Calculated properties

We ran LDA (VWN) on CsMg4P2As (P4/mmm) and found that its mh* (harmonic average over directions) is 1.161 m0.
We ran LMBJ on Mg2S3O (P21) and found that its mh* (harmonic average over directions) is 1.367 m0.
We ran r2SCAN meta-GGA on Al5P3As2 (I-4m2) and found that its mh* (harmonic average over directions) is 0.353 m0, its G_Hill is 49.36 GPa, its Young's modulus (Voigt–Reuss–Hill average) is 124.1 GPa, its C11 is 160.7 GPa and its C12 is 32.19 GPa.
When Be2Cd2SeTe3 (Amm2) is calculated with TASK, the mh* (harmonic average over directions) is 0.320 m0.
When Sb3AsN4O4 (P1) is calculated with DFT-LDA, the mh* (harmonic average over directions) is 2.211 m0.
We ran DFT (PBEsol) on Cs2NaTaSe4 (I-42m) and found that its mh* (harmonic average over directions) is 1.154 m0, its G_Hill is 5.02 GPa, its Young's modulus (Voigt–Reuss–Hill average) is 13.64 GPa, its C11 is 38.75 GPa and its C12 is 5.90 GPa.
We ran DFT (PBEsol) on Pb3CdSe2Te2 (R3m) and found that its mh* (harmonic average over directions) is 0.267 m0, its G_Hill is 20.68 GPa, its Young's modulus (Voigt–Reuss–Hill average) is 54.79 GPa, its C11 is 77.27 GPa and its C12 is 38.62 GPa.
When K4Au4Se3S (Pm) is calculated with DFT (PBEsol), the mh* (harmonic average over directions) is 1.971 m0, the G_Hill is 3.60 GPa, the Young's modulus (Voigt–Reuss–Hill average) is 9.62 GPa, the Γ-point frequency of the computational cell's topmost phonon branch is 333.5 1/cm, the ΔE_mix vs. Pnma KAuS and Pnma KAuSe is 1.112 meV per atom and the ν_VRH is 0.336.